Simulation summary

amorphous HfO₂ surface with OH at an areal density of 6.7 nm⁻², I atom (bonded to Hf of the surface; accepting an H bond from O) of reacted HI (split into I (on Hf) and H (on O)), coverage 0.84 per nm²
functional: r2SCAN on r2SCAN+rVV10 geometries
remark: one small patch, and a learned potential made the glass; other products may be lower
Bader charge on I in the ground state: -0.73 e
I Bader charge (core-hole state, incl. hole charge): 0.05 e
extra electrons in the adsorbate's Bader volumes with the core hole relative to the ground state (overestimate of charge transfer): 0.22

bare RuAl(110) surface, I atom (bonded to 2 Ru of the surface) of reacted SiH2I2 (split into SiH (on Ru), H (on Ru), I (on Ru) and I (on Al and Ru)), coverage 1.00 per nm²
functional: r2SCAN on r2SCAN+rVV10 geometries
remark: other products may be lower
Bader charge on I in the ground state: -0.25 e
I Bader charge (core-hole state, incl. hole charge): 0.03 e
extra electrons in the adsorbate's Bader volumes with the core hole relative to the ground state (overestimate of charge transfer): 0.81

cubic Ir [Fm3̄m], I bound to a monovacancy, I next to 12 Ir
functional: r2SCAN
net Bader charge of iodine: 0.55 e
I Bader volume: 15.6 Å3

4H-SiC(0001):OH (all top Si atoms singly terminated), I atom (bonded to Hf; one of 4 alike) of intact adsorbed HfI4, coverage 1.02 per nm²
functional: r2SCAN on r2SCAN+rVV10 geometries
remark: an idealized termination
Bader charge on I in the ground state: -0.52 e
I Bader charge (core-hole state, incl. hole charge): 0.11 e
extra electrons in the adsorbate's Bader volumes with the core hole relative to the ground state (overestimate of charge transfer): 0.16
spread of the I 3d5/2 initial-state shifts across like atoms (highest minus lowest): 0.10 eV